First-principles data

| formula | functional | remark | reaction energy E_rxn, non-interacting separate adsorbates [eV] |
|---|---|---|---|
| reaction Ta(CH3C(CH2)(CH3)N)(N(CH3)2)3* → Ta(N(CH3)2)3* + CH3C(CH2)(CH3)N* on Si-terminated TaSi2(10-12) | r2SCAN+rVV10//rev-vdW-DF2 | this method puts whole depositions too far uphill | -1.53 |
| surface dissociation step SiF2I2* + * → SiFI2* + F* on Co/Si-terminated CoSi(100) | rev-vdW-DF2 | not checked against measurements | -1.09 |